Calculated properties

With DFT-PBE, we obtain for BaAg₄La (F4̄3m, #216) (remark: doubtful: it includes the strain energy of another functional's geometry) a formation energy per atom of -0.1 eV/atom.
Calculations on CoPdNi (P3m1) with DFT-PBEsol yield a formation energy per atom of 0.1 eV/atom.
Calculations on B4N3P (Imm2) with PBEsol+D3(BJ) (remark: doubtful: it includes the strain energy of another functional's geometry) yield a formation energy per atom of -0.5 eV/atom.
With WC, we obtain for Ba₃NiTa₂O₉ (barium nickel tantalate) (P3̄m1, #164) (remark: doubtful: it includes the strain energy of another functional's geometry) a formation energy per atom of -3.0 eV/atom.